Computed values

With DFT-PBE, we obtain for zinc-blende Si0.5Ge0.5(110) (hydrogen-terminated film, 7.9 Å thick) an ionization potential of 4.60 eV.

With DFT-PBEsol, we obtain for Al2AsGaP2(010) (Imm2, #44) (17.8 Å thick film) an ionization potential of 5.32 eV.

With DFT-PBE, we obtain for Al2NP(11-20) (R3m, #160) (6.9 Å thick film) an ionization potential of 5.25 eV.

With PBE+D3, we obtain for Cl3Cs2Li(110) (Cmcm, #63) (8.4 Å thick film) an ionization potential of 5.23 eV.

With PBEsol+D3, we obtain for a sheet of alpha-MgCl2 (R-3m) (2 layers) an ionization potential of 8.48 eV.

Calculations on HfO8TiZr2(010) (Cmmm, #65) (10.3 Å thick film) with DFT-r2SCAN yield an ionization potential of 7.05 eV.

Calculations on ordered Si0.5Sn0.5(100) (Imm2, #44) (hydrogen-terminated film, 8.4 Å thick) with revPBE+D3(BJ) yield an ionization potential of 4.40 eV.

With HSE06@PBE, we obtain for cubic aluminum monophosphide(110) (7.7 Å thick film) an ionization potential of 6.26 eV.

With DFT-PBEsol, we obtain for AlN6Sc5(100) (C2/m, #12) (13.2 Å thick film) an ionization potential of 3.38 eV.

Calculations on a two-dimensional crystal of SSeSn (P3m1, #156) (layer count 3) with RPBE+D3 (remark: doubtful) yield an ionization potential of 5.63 eV.

Calculations on ordered Al0.4Ga0.6P(100) (I-4m2, #119) (7.8 Å thick film) with DFT-PBEsol yield an ionization potential of 5.52 eV.

With DFT-PBEsol, we obtain for Be2CdSeTe3Zn(010) (Cm, #8) (4.1 Å thick film) an ionization potential of 5.63 eV.

Calculations on the (111) surface plane of sodium monoxide (Na2O) (Fm-3m, #225) (9.6 Å thick film) with DFT-PBE yield an ionization potential of 2.74 eV.

With PBEsol+D3, we obtain for the (11-20) surface of CuPt-ordered InGaAs2 (R3m) (12.5 Å film) an ionization potential of 4.84 eV.

Calculations on Al2GaInSb4(010) (Cm, #8) (8.8 Å thick film) with DFT-r2SCAN yield an ionization potential of 4.95 eV.

With DFT-r2SCAN, we obtain for the (101) surface plane of bismuth oxyselenide (Bi2O2Se) (I4/mmm, #139) (11.2 Å thick film) an ionization potential of 4.76 eV. Measurements on Bi2O2Se (I4/mmm) find an ionisation energy of 5.1 eV (n-type, valence band level).